Compound, Symmetry, Case, Theory, Remark, Hole mass (harmonic mean over directions) [m_e]
monoclinic aluminium niobate, -, +0.75% uniaxial strain along [010], r²SCAN, doubtful, 3.006
AgF2H, R-3m, -, GGA-PBEsol, doubtful, 5.106